Simulation summary

substrate-free HfO2 film 6 cation layers thick, cut parallel to the (101) plane of the tetragonal P42/nmc crystal, indexed using lattice constants 3.6 × 3.6 × 5.2 Å, uncoated, 1 V_O and 1 Hf-site Ca per lateral cell of 45 Å², dopants confined to the outermost cation plane by r2SCAN on r2SCAN+rVV10 geometries (remark: the same calculation in r2SCAN+rVV10 missed its lab check; includes the doped film's leaving its phase; the doped film is only metastable with the dopants in the middle) => segregation energy from the film's middle (negative if favorable) -2.449 eV per Ca
cubic MgO (100) slab model (rock salt, Fm-3m, 7 cation layers, no substrate), 3×3 cell, bare, doped with 1 Ca for Mg per 79 Å² cell, dopants in the second cation layer by r2SCAN+rVV10 (remark: this method missed its lab check) => segregation energy from the film's middle (negative if favorable) -0.050 eV per Ca